Within DFT-r2SCAN, tetragonal Pd2 Sc1 Y1(110) surface (P4/mmm) (9.5 Å thick layer) is found to have a specific surface energy of 1.1 J m-2.
Within PET-OMAD-S+D3(BJ) (machine-learned potential), rhombohedral B2 Ga2 In1 P5(11-20) surface (R3m) (5.4 Å thick layer) (remark: doubtful: the cells may differ in a second way, such as a distortion that only some of them made, so their differences needn't come from the stated change) is found to have a specific surface energy of 0.9 J m-2.
Within DFT-PBEsol, orthorhombic Al4 Ca1 Ni2 Sc1(010) surface (Amm2) (10.0 Å thick layer) is found to have a specific surface energy of 1.6 J m-2.
The (010) surface of Al5NP3As (Imm2) (3.8 Å film) was studied in DFT-HSE06 (remark: doubtful: it includes the strain energy of another functional's geometry), where its specific surface energy equals 0.7 J m-2.
Within DFT-r2SCAN, hexagonal Ag1 Ca2 Mg3(10-10) surface (P6<sub>3</sub>/mmc) (15.8 Å thick layer) is found to have a specific surface energy of 0.7 J m-2.
Within PET-MAD-S 1.6 (machine-learned potential), monoclinic Ag1 Au1 Sn2(001) surface (P2<sub>1</sub>/m) (21.1 Å thick layer) is found to have a specific surface energy of 0.5 J m-2.
Within vdW-DF3-opt1, the (100) surface of Ca2MgSe3 (Immm) (6.1 Å film) (remark: doubtful: it includes the strain energy of another functional's geometry) is found to have a specific surface energy of 1.0 J m-2.
trigonal Ge1 O6 Pb1 Te1(11-20) surface (P312) (5.1 Å thick layer) was studied in N12 (remark: doubtful: it includes the strain energy of another functional's geometry), where its specific surface energy equals 0.6 J m-2.
monoclinic Hf1 N6 Y5(010) surface (C2/m) (10.1 Å thick layer) was studied in PET-OMAD-S (machine-learned potential), where its specific surface energy equals 2.0 J m-2.
A (111)-oriented surface of cubic rubidium hexaiodopalladate(IV) (6.4 Å thick layer) was studied in SCAN+rVV10 (remark: doubtful: it includes the strain energy of another functional's geometry), where its specific surface energy equals 0.1 J m-2.
Within DFT-HSE06, the (10-10) surface of AuBi2Sb (R-3m) (6.2 Å film) (remark: doubtful: it includes the strain energy of another functional's geometry) is found to have a specific surface energy of 0.3 J m-2.
orthorhombic C1 O2 Ti6(001) surface (Pnnm) (17.8 Å thick layer) was studied in DFT-r2SCAN, where its specific surface energy equals 2.0 J m-2.
Within DFT-HSE06, tetragonal B1 C1 Cu1 Y1(100) surface (P4/nmm) (3.5 Å thick layer) (remark: doubtful: it includes the strain energy of another functional's geometry) is found to have a specific surface energy of 1.8 J m-2.
trigonal Ba1 Bi2 O6(11-20) surface (P-31m) (5.6 Å thick layer) was studied in DFT (LDA), where its specific surface energy equals 1.0 J m-2.
Within DFT-PBEsol, orthorhombic ordered Ta<sub>0.75</sub>Nb<sub>0.25</sub>P(100) surface (Imm2) (6.6 Å thick layer) is found to have a specific surface energy of 2.8 J m-2.
monoclinic Hf2 N6 Y1 Zr3(100) surface (C2/m) (20.6 Å thick layer) was studied in DFT-r2SCAN, where its specific surface energy equals 1.7 J m-2.
Within DFT-r2SCAN, tetragonal Cd4 Se5 Sn1(100) surface (I4/mmm) (8.1 Å thick layer) is found to have a specific surface energy of 0.3 J m-2.
monoclinic C4 Mo1 Ti3(010) surface (C2/m) (7.6 Å thick layer) was studied in PET-OMat-S (machine-learned potential), where its specific surface energy equals 3.1 J m-2.
Within DFT-PBEsol, tetragonal Co4 Ni1(110) surface (I4/m) (7.7 Å thick layer) is found to have a specific surface energy of 3.1 J m-2.
rhombohedral Fe3 Pt1(0001) surface (R-3m) (5.2 Å thick layer) was studied in DFT-r2SCAN (remark: doubtful: it includes the strain energy of another functional's geometry), where its specific surface energy equals 2.3 J m-2.
Within EAM (force field), tetragonal Co1 Ni5(101) surface (P4/mmm) (9.5 Å thick layer) is found to have a specific surface energy of 2.1 J m-2.
orthorhombic B1 Ba1 F5(100) surface (Pmn2<sub>1</sub>) (7.4 Å thick layer) was studied in PET-MAD-S 1.6 (machine-learned potential), where its specific surface energy equals 0.5 J m-2.
Within optB88-vdW, orthorhombic Mo2 Nb1 W1(100) surface (Immm) (9.5 Å thick layer) (remark: doubtful: it includes the strain energy of another functional's geometry) is found to have a specific surface energy of 3.5 J m-2.
monoclinic ordered Cd<sub>0.5</sub>Zn<sub>0.5</sub>S(010) surface (Cm) (3.9 Å thick layer) was studied in PBEsol+D3 (remark: doubtful: it includes the strain energy of another functional's geometry), where its specific surface energy equals 0.6 J m-2.